Calculated properties

Compound & Symmetry & Case & Theory & Result \\
\hline
La2NiSn4 & #38 & - & HSE12s & theoretical band gap 0.00 eV \\
Sc6AlN7 & C2/m & (100) surface, 9.8 Å film & mBEEF & electron affinity 2.60 eV \\
MgMnAu2 & - & thin film exposing the (110) face, around 9 Å in thickness & PBEsol+DMFT & theoretical band gap 0.00 eV \\
La2ZnN2 & #139 & point defect Ga_Zn, substitution level 1/5 & DFT (PBEsol) & density of states within about 0.4 eV of the Fermi level 0.276 states/eV per atom \\